Ga2AsBr (space group R3m, no. 160) was studied in rev-vdW-DF2, where its computed VBM–CBM gap equals 1.16 eV.

palmierite-type Sr$_{3}$P$_{2}$O$_{8}$ (+0.8% (0001) biaxial strain) was studied in DFT (LDA), where its computed E$_{g}$ (direct) equals 5.820 eV.

Within MACE-MPA-0 (machine-learned potential), ordered Hf$_{0.25}$Ti$_{0.75}$Si (space group Pm) (+2.4% uniaxial strain parallel to [001]) is found to have an atomic volume of 15.5 Å3/atom.

ordered In$_{0.2}$Sc$_{0.8}$N (space group R$\bar{3}$m) was studied in PET-OMAD-S (machine-learned potential), where its lowest optical-branch frequency at the BZ center (negative for an imaginary mode) equals 99.59 1/cm.